First-principles data

HSE06 run on monoclinic HfO2 (space group No. 14), Sc–W defect pair (ScHf–WHf), charge -1, spin 1, about C1 symmetry, nucleus: Hf with 7 O at 2.05 to 2.25 Å, 3.41 Å from the atom with the most spin (remark: hardly checked against measurements for such a metal; the isotropic part lacks core polarization) finished: isotropic ¹⁷⁷Hf hyperfine coupling a = 8.34 MHz, axial ¹⁷⁷Hf hyperfine coupling b (A∥ = a + 2b) = 0.25 MHz